DFT results

Q: What does EAM (force field) give for the (110) surface of Co2Ag [I4/mmm] (3.8 Å film)?
A: The surface energy is 1.53 J m⁻².

Q: What does SevenNet-l3i5 (machine-learned potential) give for the (100) surface of RuNiAl3 [I4mm] (10.7 Å film)?
A: The surface energy is 2.05 J m⁻².

Q: What does RPBE give for an orthorhombic MnZnPd2(110) slab [Pmmm, No. 47] (4.5 Å film) (remark: doubtful: it includes the strain energy of another functional's geometry)?
A: The surface energy is 1.20 J m⁻².

In experiments on SiO2 (amorphous), the mean surface energy is 0.259 J/m² (296 K, surface in air, HF solution calorimetry).
Q: What does DFT-PBE give for the (100) surface of SiO2 [P21] (4.4 Å film)?
A: The surface energy is 0.51 J m⁻².

Task: estimate the DFT-PBEsol result for an orthorhombic ordered In0.5Ga0.5P(100) slab [Pmn21, No. 31] (10.0 Å film).
Answer: surface energy 0.74 J m⁻²

As measured, Al2O3 (phase not stated) has a mean surface energy of 0.905 J/m² (polycrystal).
Task: estimate the rigid-ion Morse (force field) result for a Rh2O3(II)-type aluminum(III) oxide(010) slab (4.8 Å film).
Answer: surface energy 3.04 J m⁻²

Q: What does DFT-PBE give for a trigonal ordered In0.5Ga0.5Sb(11-20) slab [P3m1, No. 156] (8.9 Å film) (remark: doubtful: it includes the strain energy of another functional's geometry)?
A: The surface energy is 0.29 J m⁻².

Task: estimate the PET-OMAD-S (machine-learned potential) result for a tetragonal LiAgCl2(110) slab [P4/mmm, No. 123] (13.3 Å film).
Answer: surface energy 0.14 J m⁻²

Q: What does SevenNet-0 (machine-learned potential) give for a tetragonal Ga3Al2As3Sb2(100) slab [I-4m2, No. 119] (6.3 Å film)?
A: The surface energy is 0.47 J m⁻².

Q: What does DFT-PBE give for a cubic ordered Ta0.25Nb0.75(110) slab [Fm-3m, No. 225] (4.6 Å film) (remark: doubtful: it includes the strain energy of another functional's geometry)?
A: The surface energy is 2.17 J m⁻².

Q: What does DFT-PBEsol give for the (10-10) surface of Y2In [P63/mmc] (4.6 Å film)?
A: The surface energy is 1.22 J m⁻².

Task: estimate the SevenNet-l3i5 (machine-learned potential) result for a hexagonal ordered TaAs0.5P0.5(11-20) slab [P-6m2, No. 187] (8.4 Å film).
Answer: surface energy 1.86 J m⁻²